Ag$_4$Ge$_2$HgS$_7$ (space group #9)
functional: r2SCAN+rVV10
ECS flatness: 1.124

wurtzite SeZn
functional: r2SCAN+rVV10
ECS flatness: 1
surface energy weighted by Wulff facet area fractions: 0.604 J m⁻²
observed: SeZn (F-43m): surface energy = 0.6 J/m² ((110) face, fracture energy, fracture experiments)

Hf$_3$O$_8$Sn (space group #3)
functional: r2SCAN
ECS flatness: 1.1
fractional area of the dominant set of symmetry-equivalent faces on the Wulff polyhedron: 30 %
equilibrium morphology sphericity: 0.93

As$_3$Ge$_2$Hg$_2$P (space group #5)
functional: r2SCAN+rVV10
ECS flatness: 1.04
fractional area of the dominant set of symmetry-equivalent faces on the Wulff polyhedron: 19 %

CdCu$_2$Se$_2$SiTe$_2$ (space group #5)
functional: r2SCAN+rVV10
ECS flatness: 1.277
fractional area of the dominant set of symmetry-equivalent faces on the Wulff polyhedron: 22 %
surface energy weighted by Wulff facet area fractions: 0.53 J m⁻²

Ge$_7$Si$_9$ (space group #1)
functional: r2SCAN+rVV10
ECS flatness: 1.04

brownmillerite-type AlCa$_2$MnO$_5$
functional: r2SCAN
ECS flatness: 1.03
fractional area of the dominant set of symmetry-equivalent faces on the Wulff polyhedron: 33 %
surface energy weighted by Wulff facet area fractions: 1.39 J m⁻²
E$_f$ of a 5 nm nanoparticle: -2.853 eV per atom

InGaN2 (space group Pmc21)
functional: r2SCAN
ECS flatness: 1.12
surface energy weighted by Wulff facet area fractions: 1.74 J m⁻²
E$_f$ of a 5 nm nanoparticle: -0.153 eV per atom